Task: estimate the SevenNet-l3i5 (machine-learned potential) result for As substituting for Co in MnCo2Sn (Fm-3m) (1 in 16).
Answer: substitution energy 2.14 eV

Q: What does rVV10 give for Cl substituting for S (site 3 of 6) in Ge3Bi2S6 (Cm) (1 in 18)?
A: The substitution energy is -0.22 eV.

Task: estimate the HSE06 hybrid DFT result for a cadmium-on-manganese substitution (Cd_Mn) (site 2 of 2) in rhombohedral SnMn2CaO6 (R3) (1-in-8 replacement) (remark: doubtful: two programs disagree under PBEsol).
Answer: substitution energy 1.81 eV

Task: estimate the DFT (PBEsol) result for a silicon-on-antimony substitution (Si_Sb) in hexagonal NaGeSb (P63mc) (1-in-8 replacement) (remark: doubtful).
Answer: substitution energy 0.60 eV